intermetallic Ta₄CdRh₁₁ [P4/mmm], intermediate defect pair; HSE06 (remark: doubtful: it includes the strain energy of another functional's geometry); interaction energy of the pair (negative for attraction) 0.163 eV
Au₃La₃Ni₃SbSn₅ [P1], dopants close together; PBEsol (remark: doubtful: the reference from which the result counts may be unsound); interaction energy of the pair (negative for attraction) 0.001 eV
Co₄GeTa₇ [Imma], two solute atoms far from each other; MACE-MPA-0 (machine-learned potential); interaction energy of the pair (negative for attraction) 0.033 eV
CdGa₅In₂S₂Se₆ [R3m], dopants close together; HSE06+D3(BJ) (remark: doubtful: it includes the strain energy of another functional's geometry); interaction energy of the pair (negative for attraction) -1.097 eV